Computed values

## Y₆Cu₂ZnAg₃ (I4mm)
r²SCAN results
remark: doubtful: the k-mesh, or the interpolation on it, may be too coarse
lattice constant a: 5.023 Å
lattice constant c: 21.50 Å

## La6In2Sb (P-62m), (10-10) surface, 7.5 Å film
v2-sregTM results
density of states within about 0.2 eV of the Fermi level: 1.690 states/eV per atom